Calculated properties

r2SCAN predicts that intermetallic Pt$_2$ZnPb$_2$ in P-3m1, #164 (constrained to the Pt$_2$ZnGa$_2$ lattice) has a density of states within about 0.2 eV of the Fermi energy of 0.381 states/eV per atom, an elastic stiffness c11 of 341.0 GPa, an elastic stiffness c12 of 341.4 GPa, an elastic stiffness c13 of 291.5 GPa, an elastic stiffness c33 of 538.1 GPa and an elastic stiffness c44 of 59.71 GPa. PBEsol gives Co$_2$VGeSi$_2$ in P4/mmm, #123 a mean atomic volume of 11.7 Å3/atom. r2SCAN predicts that Hf$_3$VC$_3$N in Cm, #8 (constrained to the Ti$_3$VC$_3$N lattice) has a nearest-neighbor distance averaged over all atoms of 2.102 Å and a ⟨d$_{NN}$⟩ (Hf site, 6-fold coordination) of 2.160 Å. HSE06+D3 predicts that C$_{10}$H$_8$N$_2$S$_2$ in P2$_1$/c, #14 (under 1.5 GPa) has a unit cell dimension a of 8.059 Å, a unit cell dimension b of 6.349 Å, a cell length c of 9.258 Å, a ρ$_{calc}$ of 1.680 g/cm³, a nearest-neighbor distance averaged over all atoms of 1.235 Å and a shortest S–X distance (X in the first shell) of 1.716 Å.